{"formula": "4H-SiC", "sg": "No. 186", "case": "La replacing Si, 4H polytype, quasi-cubic (k) Si site, neutral, 1 unpaired electron, 1×10²⁰ cm⁻³, 300 K, RTA", "xc": "HSE06 (partly with r²SCAN force constants) + T-matrix and Boltzmann transport", "remark": "the same calculation in r2SCAN missed its lab check; leaves out scattering by the defect's spin or reorientation; from a small supercell, whose images affect the defect strongly; the force constants are rough", "phonon frequency (below which 50% of the heat is carried) [THz]": 6.2, "phonon mean free path (below which 50% of the heat is carried) [nm]": 86}
{"formula": "hydroxylated monoclinic HfO2(-111), with 2.3 terminal OH and 2.3 bridging OH per nm²", "case": "N atom (bonded to O and Co) of intact adsorbed Co(CO)3(NO), coverage 0.76 per nm²", "xc": "r²SCAN+rVV10", "remark": "a bond of the surface opens", "bond length N-O [Å]": 1.20, "bond length N-Co [Å]": 1.63, "height above the adsorbate-free surface's top heavy atom [Å]": 1.1}
{"formula": "the reaction SiH2Cl2* → SiHCl2* + H* on Si-terminated C54-TiSi2(111) precovered with 5.9 I per nm²", "case": "1.36 nm² cell", "xc": "harmonic transition-state theory on rev-vdW-DF2", "remark": "this method missed its lab check on clean surfaces' barriers; the surface itself rearranges; an adsorbed state may be short-lived; the layer has a lower arrangement that the search missed; counts from the reactant's rearranged layer; the top may be too high, as its layer is in a higher form than the reactant's", "log10 of the backward rate constant in s⁻¹ (300 °C, per site at unit coverages)": 3.9}
{"formula": "adsorbed CN on CoAl(110) (mixed Al/Co termination, AlCl precoverage 6.6 nm⁻²)", "case": "surface cell area 0.91 nm²", "xc": "RPBE//rev-vdW-DF2", "remark": "the same calculation in rev-vdW-DF2 missed its lab check on clean surfaces; an adsorbed state may be short-lived", "formation energy (against CH4(g), NH3(g) and H2(g)) [eV]": 2.55, "change in adsorption energy from the clean surface (positive if weaker) [eV]": 0.32}
{"formula": "nitrided SiO2 on 4H-SiC(11-20)", "case": "C atom (bonded to 1 H at 1.11 Å and 3 Si at 1.94 to 1.99 Å; bonded to the added H; 6.9 Å into the 4H-SiC from the other interface) at interstitial H (charge +1; 7.3 Å into the 4H-SiC from the interface) in a stack", "xc": "PBEsol ΔSCF on HSE06 geometries", "remark": "atoms' shifts narrowly missed their lab check; one small model of the interface", "core-level C 1s binding-energy shift (relative to the mean line inside the 4H-SiC without the defect) [eV]": 1.46, "initial-state part of the C 1s shift (relative to the mean line inside the 4H-SiC without the defect) [eV]": 1.46, "final-state (screening) part of the C 1s shift (relative to the mean line inside the 4H-SiC without the defect) [eV]": 0.00}
{"formula": "gaseous MoO2(HCOO)(acac)", "case": "acac: acetylacetonate", "xc": "ωB97X-D3(BJ)", "dipole moment [D]": 6.09}
{"formula": "a-Ga-Zn-O (cation ratio Ga:Zn = 5:1)", "case": "O atom (bonded to 2 Ga and 1 Zn; 2.54 Å from the defect) at interstitial H (charge -1; as a hydroxyl; nearest metals Ga at 2.5 Å, Zn at 2.5 Å, Ga at 2.6 Å, Ga at 2.7 Å and Ga at 2.9 Å)", "xc": "LAK on r²SCAN geometries", "remark": "such values missed their lab check; a learned potential made the glass; metals trap two of the electrons", "quadrupole coupling C_Q of ¹⁷O [MHz]": 4.70}
{"formula": "gas-phase dissociative electron attachment e⁻ + VEt3(OH) → VEt3 + OH⁻", "xc": "ωB97M-V//ωB97X-D3(BJ)", "remark": "not checked against measurements", "thermochemical threshold energy at 0 K [eV]": 2.55}